Calculated properties

DFT (PBEsol) gives a 2D slab of S2 Se2 Ti1 Zr1 (uniaxial strain of +0.5% in the sheet plane, transverse to the shortest primitive vector) an E(ε) − E(0) of 0.189 meV/atom and a uniaxial membrane stress (negative in compression) of 0.358 N/m. PET-MAD-S 1.6 (machine-learned potential) gives half-Heusler YPdBi (space group F4̄3m) (uniaxial strain ε = +1% along [110]) an E(ε) − E(0) of 0.829 meV/atom and a σ (uniaxial, tension positive) of 1.043 GPa. rigid-ion Morse (force field) predicts that Mg1 O4 Zn3 (space group P4̄3m) (uniaxial strain ε = +3% along [001]) has an E(ε) − E(0) of 1.541 meV/atom and a σ (uniaxial, tension positive) of 1.514 GPa. MACE-MPA-0 (machine-learned potential) gives Cd1 Cl1 Hg1 P1 (space group Pmm2) (ε_biax = -1.2% in the (010) plane) an E(ε) − E(0) of 1.432 meV/atom and a ⟨σ_∥⟩ (tension positive) of -0.670 GPa. DFT (PBE) predicts that Bi1 Cs1 F6 (space group R3̄) (ε_biax = +1% in the (0001) plane) has an E(ε) − E(0) of -0.265 meV/atom and a ⟨σ_∥⟩ (tension positive) of 0.209 GPa. r2SCAN+rVV10 gives ScGeSbTe4 (space group R3m) (+2% biaxial strain in the (0001) plane) an E(ε) − E(0) of 5.554 meV/atom and a ⟨σ_∥⟩ (tension positive) of 1.462 GPa. PET-OMat-S+D3(BJ) (machine-learned potential) predicts that Mo1 S1 Se1 (space group P6̄m2) (ε_biax = -0.75% in the (0001) plane) has an E(ε) − E(0) of 1.545 meV/atom and a ⟨σ_∥⟩ (tension positive) of -1.820 GPa. MACE-MPA-0 (machine-learned potential) gives F6 Li2 Mn1 (space group P3̄m1) (ε_biax = +1% in the (0001) plane) an E(ε) − E(0) of 0.717 meV/atom and a ⟨σ_∥⟩ (tension positive) of 1.036 GPa. GFN1-xTB (tight binding) gives Al1 Ga1 In2 N4 (space group Pc) (ε_biax = +1.6% in the (001) plane) an E(ε) − E(0) of 3.916 meV/atom and a ⟨σ_∥⟩ (tension positive) of 2.611 GPa. MACE-MPA-0 (machine-learned potential) predicts that Ge2 Si2 Ta1 Ti3 (space group Pmmm) (-4.5% (100) biaxial strain, out-of-plane dimension fixed) has an E(ε) − E(0) of 68.63 meV/atom and a ⟨σ_∥⟩ (tension positive) of -17.26 GPa. WC gives GaAl3N4 (space group P3m1) (+0.8% uniaxial strain along [0001]) an E(ε) − E(0) of 0.721 meV/atom and a σ (uniaxial, tension positive) of 2.660 GPa. DFT (LDA) gives Ir1 Mn6 Pt1 (space group P6̄m2) (+1.5% (0001) biaxial strain, out-of-plane dimension fixed) (remark: doubtful: it includes the strain energy of another functional's geometry) an E(ε) − E(0) of 43.79 meV/atom.